Y3Pd5Al intermetallic [Imma]; DFT-r2SCAN; real part ε_1 of the complex permittivity for 633 nm light: -4.7; imaginary part of the relative permittivity at 633 nm: 14
CaMg8Pd4 intermetallic [I4/mmm]; DFT-r2SCAN; real part ε_1 of the complex permittivity for 633 nm light: -13; imaginary part of the relative permittivity at 633 nm: 11